Simulation summary

subsurface interstitial H under the Ti(0001) surface, 1.9 H atoms/nm², most stable site 2.15 to 4.3 Å deep; BEEF-vdW on rescaled rev-vdW-DF2 geometries (remark: magnetic, but relaxed without spin); H solution energy relative to half a gas-phase H2 molecule (negative if exothermic): -0.33 eV
subsurface interstitial F under the Co/Si-terminated CoSi(100) surface, 1.3 F atoms/nm², most stable site 2.15 to 4.3 Å deep; BEEF-vdW on rescaled rev-vdW-DF2 geometries (remark: the same calculation in rev-vdW-DF2 missed its lab check on pure metals; the clean slab may be magnetic); absorption energy of fluorine with respect to gaseous HF minus half a molecule of H2 (negative values are exothermic): 4.74 eV
interstitial Si atom beneath the Pd(111) surface, 1.7 Si atoms/nm², lowest-energy site 2.15–4.3 Å below the surface; RPBE on rescaled rev-vdW-DF2 geometries (remark: the same calculation in rev-vdW-DF2 missed its lab check on pure metals; metastable, as a structure with a displaced host atom lies lower); absorption energy (Si taken from solid Si, negative if exothermic): -1.02 eV; relative energy vs. surface Si: 0.15 eV
P absorbed interstitially just under the Si-terminated IrSi(011) surface, lattice parameters ordered b < a < c, 1.3 atoms nm⁻² P, minimum-energy site at most 2.15 Å deep; BEEF-vdW on rescaled rev-vdW-DF2 geometries (remark: the same calculation in rev-vdW-DF2 missed its lab check on pure metals; a host atom moved far off its site; metastable, as a structure with a displaced host atom lies over 1 eV lower); absorption energy of P relative to PH3(g) − 3/2 H2(g) (negative = exothermic): 1.41 eV; relative energy vs. surface P: 2.11 eV
O absorbed interstitially just under the Si-terminated ZrSi2(021) surface, axes c < a < b, 1.6 O atoms/nm², most stable site within 2.58 Å below the surface; BEEF-vdW on rescaled rev-vdW-DF2 geometries (remark: the same calculation in rev-vdW-DF2 missed its lab check on pure metals); absorption energy (O referenced to gas-phase H2O − H2, negative = exothermic): 0.54 eV; relative energy vs. surface O: 1.92 eV
interstitial H in the subsurface of ferromagnetic Ni(111), 2.1 H atoms/nm², lowest-energy site 2.15–4.3 Å below the surface; r2SCAN+rVV10 on rescaled rev-vdW-DF2 geometries; H solution energy relative to half a gas-phase H2 molecule (negative if exothermic): 0.16 eV
atomic boron occupying a subsurface interstice of the stepped Ir(211) facet, 1.4 B atoms/nm², lowest-energy site 2.15–4.3 Å below the surface; RPBE on rescaled rev-vdW-DF2 geometries (remark: the same calculation in rev-vdW-DF2 missed its lab check on pure metals); absorption energy of B relative to BH3(g) − 3/2 H2(g) (negative = exothermic): -0.14 eV; relative energy vs. surface B: 1.74 eV
interstitial P atom beneath the Pt(111) surface, 2.1 P atoms/nm², lowest-energy site 2.15–4.3 Å below the surface; r2SCAN+rVV10 on rescaled rev-vdW-DF2 geometries (remark: the same calculation in rev-vdW-DF2 missed its lab check on pure metals; a whole plane shifted sideways, so it may depend on the slab's size); absorption energy of P relative to PH3(g) − 3/2 H2(g) (negative = exothermic): 0.05 eV; relative energy vs. surface P: 2.54 eV
interstitially dissolved S in the subsurface region of TiSi(210) terminated by Si and Ti, axes b < c < a, 1.0 S atoms/nm², most stable site up to 2.15 Å deep; RPBE on rescaled rev-vdW-DF2 geometries (remark: the same calculation in rev-vdW-DF2 missed its lab check on pure metals; metastable, as a structure with a displaced host atom lies over 1 eV lower); absorption energy (S referenced to gas-phase H2S − H2, negative = exothermic): 2.17 eV; relative energy vs. surface S: 3.74 eV
atomic hydrogen occupying a subsurface interstice of the stepped Mo(321) facet, 1.8 H atoms/nm², lowest-energy site 2.15–4.3 Å below the surface; BEEF-vdW on rescaled rev-vdW-DF2 geometries; H solution energy relative to half a gas-phase H2 molecule (negative if exothermic): 0.71 eV
interstitially dissolved N in the subsurface region of RuAl(110) terminated by Al and Ru, 1.3 N/nm², most stable site at depth ≤ 2.15 Å; r2SCAN+rVV10 on rescaled rev-vdW-DF2 geometries (remark: the same calculation in rev-vdW-DF2 missed its lab check on pure metals; the slab may have a lower magnetic state); absorption energy of N relative to NH3(g) − 3/2 H2(g) (negative = exothermic): 1.32 eV; relative energy vs. surface N: 1.33 eV
subsurface C interstitial in Si-terminated RhSi(011) with the MnP structure, in the b < a < c setting, C surface density 1.3 atoms/nm², most stable site at depth d, 2.15 Å ≤ d ≤ 4.3 Å; RPBE on rescaled rev-vdW-DF2 geometries (remark: the same calculation in rev-vdW-DF2 missed its lab check on pure metals; a whole plane shifted sideways, so it may depend on the slab's size); absorption energy (μ_C = E(CH4) − 2 E(H2), gas-phase references, exothermic negative): 4.30 eV; relative energy vs. surface C: 1.16 eV
Si/Ti-terminated C54-TiSi2(131) slab with P in a subsurface interstitial position, axis order a < b < c, 1.4 P·nm⁻², most stable subsurface site within the first 2.15 Å; RPBE on rescaled rev-vdW-DF2 geometries (remark: the same calculation in rev-vdW-DF2 missed its lab check on pure metals; a host atom moved far off its site; metastable, as a structure with a displaced host atom lies over 1 eV lower); absorption energy of P relative to PH3(g) − 3/2 H2(g) (negative = exothermic): 2.39 eV; relative energy vs. surface P: 3.75 eV
subsurface interstitial S under the Si/Ti-terminated Ti5Si3(0001) surface, 2.1 S atoms/nm², most stable site up to 2.15 Å deep; r2SCAN+rVV10 on rescaled rev-vdW-DF2 geometries (remark: the same calculation in rev-vdW-DF2 missed its lab check on pure metals; the slab may have a lower magnetic state); absorption energy (S referenced to gas-phase H2S − H2, negative = exothermic): -2.97 eV; relative energy vs. surface S: 0.30 eV